Simulation summary

Task: estimate the optB88-vdW//r2SCAN+rVV10 result for the reaction SiMe3(NHSiMe3) → SiMe3* + NHSiMe3* (SiMe3(NHSiMe3) = hexamethyldisilazane) on Ru(0001) (clean surface) (1.01 nm² of surface per supercell) (remark: r2SCAN+rVV10 missed its lab check on barriers; from a constrained structure, not a true saddle).
Answer: activation barrier (from the adsorbed state) 0.54 eV and transition-state energy (relative to the separated reactants) -0.34 eV

Q: What does r2SCAN+rVV10 give for a freestanding Hf₀.₅Zr₀.₅O₂ membrane with (112) faces and 10 cation layers, derived from the tetragonal P42/nmc polymorph (indices based on a 3.6 × 3.6 × 5.2 Å unit cell, layered Hf/Zr ordering, bare surfaces) (remark: not checked against measurements; it may have no barrier to the lower form; only metastable)?
A: The spacing between cation layers 1 and 2 (counted from the surface, mean of both faces) is 1.492 Å, the spacing between cation layers 2 and 3 (counted from the surface, mean of both faces) is 2.050 Å, the spacing between cation layers 3 and 4 (counted from the surface, mean of both faces) is 1.757 Å, the spacing between cation layers 4 and 5 (counted from the surface, mean of both faces) is 1.837 Å and the spacing between cation layers 5 and 6 (counted from the surface, mean of both faces) is 1.812 Å.

Task: estimate the HSE06 on r2SCAN geometries result for a Zn atom (bonded to 4 O at 1.92 to 2.05 Å) (the higher in coupling of 2 such) in amorphous Ga-Zn oxide (Ga:Zn = 1:1) (defect-free, quenched sample 1) (remark: such values missed their lab check; a learned potential made the glass).
Answer: quadrupole coupling C_Q of ⁶⁷Zn 15.0 MHz

Q: What does r²SCAN give for C on Si's site with added H near the interface of SiO2 on Si(001) (3.8 Å into the Si from interface 1) (remark: one site in one model; one charge is only metastable; the same calculation in HSE06 missed its lab check)?
A: The transition level above valence band of Si (+1/0) is -0.25 eV and the transition level above valence band of Si (0/-1) is 0.79 eV.